Q: What does LAK give for Mg substituting for Si (next to 1 Ge and 3 Si) in Ge2Si3 in Cm (1 in 18) (remark: doubtful: it includes the strain energy of another functional's geometry)?
A: The substitution energy is 2.27 eV.

Q: What does DFT (LDA) give for a lead dopant on an antimony site (7-fold site) in Ir3Ge7-type molybdenum antimonide (site fraction 1/28)?
A: The substitution energy is 0.89 eV.